DFT results

rhombohedral intermetallic Cu$_3$PdNi$_4$ (R$\bar{3}$m, No. 166)
functional: PBEsol
calculated band-gap energy: 0.00 eV

cubic CsPN$_2$ (Fd$\bar{3}$m, No. 227)
functional: SCAN
calculated band-gap energy: 3.20 eV

rhombohedral CoIr$_3$Sb$_4$Te$_4$ (R3, No. 146)
functional: HSE03
calculated band-gap energy: 1.01 eV

trigonal ordered Mg$_{0.5}$Cd$_{0.5}$S$_{0.5}$Se$_{0.5}$ (P3m1, No. 156), under biaxial strain of +2% in the (0001) plane
functional: M05-2X
calculated band-gap energy: 4.52 eV

tetragonal intermetallic LiIn$_3$Mn$_4$Sn$_4$ (I4mm, No. 107)
functional: PBEsol
calculated band-gap energy: 0.00 eV

cubic rubidium cesium mercury telluride RbCsHgTe (F$\bar{4}$3m, No. 216)
functional: r2SCAN+D3(BJ)
calculated band-gap energy: 2.22 eV

trigonal ZrP$_2$O$_6$F$_2$ (P$\bar{3}$m1, No. 164), under biaxial strain of +1% in the (0001) plane
functional: r2SCAN+D3(BJ)
calculated band-gap energy: 4.71 eV

orthorhombic rubidium palladium selenide Rb$_2$Pd$_3$Se$_4$ (Fmmm, No. 69)
functional: AM05
calculated band-gap energy: 0.88 eV